Calculated properties

Crystal, Symmetry, Case, Functional, Remark, Result
SF6 adsorbed on amorphous Al2O3 with 7.2 F per nm², -, "coverage 0.90 per nm², intact", rev-vdW-DF2//r2SCAN+rVV10, "not checked against measurements; one small patch, and a learned potential made the glass; the surface is metastable, as it has a lower form", "energy of adsorption, negative when adsorption is favorable -0.31 eV"
hafnium oxide, No. 29, "substitutional H on the O site (H_O), 4a site, nearest neighbours 4 Hf + 3 O, d_avg = 2.33 Å", DD-RSH-CAM, the carriers may be the host's own; this method missed its lab check, E(+/−) - E_VBM 5.66 eV; E_CBM - E(+/−) 1.44 eV
Si(100)-(2×1) with H-Si-Si-H surface dimers (one H per dimer atom), -, "butylphosphonic acid adsorbed, supercell area 1.18 nm², p_gas = 10 Pa", transition-state theory on optB88-vdW//r2SCAN+rVV10, not checked against measurements, "lg θeq for molecular adsorption at 250 °C, with no reactions considered -7.2"
single Sc atom on freestanding pristine monolayer 1H-WS2, -, where the atom settles on the sheet, r2SCAN+rVV10, -, Sc Bader charge 1.03 e; Hirshfeld magnetic moment of Sc 1.55 μB; net spin magnetization 3 μB; shortest Sc-S distance 2.54 Å; shortest Sc-W distance 3.33 Å
silicon dangling bond with three silicon back bonds near the interface of Hf0.5Zr0.5O2 on SiO2/Si(001), -, "0.7 Å above the lower Si(001)/SiO2 interface, in the Si, interface 4", r²SCAN, one site in one model; a lower electronic state wasn't relaxed; the same calculation in HSE06 failed its lab check, U_eff (q = 0) 0.73 eV
"AlN(0001), with NH2 on three in four of the top Al atoms and NH3 on the rest", -, "surface N atom (bonded to 3 H and Al; donating an H bond to Cl, donating 2 H bonds to N; 0.1 Å below the adsorbate-free surface's top heavy atom) beside reacted HCl (split into Cl (with no bond to the surface) and H (on N)), coverage 1.00 per nm²", r2SCAN ΔSCF on r2SCAN+rVV10 geometries, "its lab check passed, but had no case like this; the slab has an unscreened polarization field; other products may be lower", final-state component of the N 1s CLS (referenced to the substrate line) 1.09 eV
GeSi3, P-4m2, "Co on Ge's site, an ordered alloy, with the pure elements as reservoirs", r2SCAN with HSE06 band edges, not checked against measurements, "formation energy for EF in the middle of the band gap 1.83 eV; energetically most favorable charge state, Fermi level halfway between VBM and CBM 0.00 e"
gaseous Mo(iPrCp)H⁻, -, "sextet, anion of: hydrido(isopropylcyclopentadienyl)molybdenum", B2GP-PLYP-D3(BJ)//ωB97X-D3(BJ), a ground state's spin is unsure, sextet-to-doublet electronic energy change -0.04 eV; change in electronic energy from sextet to quartet 0.21 eV